- NbMo2Te6 (C2/m): r2SCAN+rVV10 abs(CQ) for Mo 3.81 MHz, highest zero-field quadrupole resonance frequency of the Mo nuclei 1.14 MHz
- ScNH3Br3 (P-1, #2): r2SCAN+rVV10 Pugh's ratio B/G 2.38, longitudinal wave velocity 2.60 km s⁻¹, shear wave velocity 1.35 km s⁻¹, average acoustic velocity 1.51 km s⁻¹, T_Debye 169 K, minimal lattice thermal conductivity (k_min) 0.41 W/mK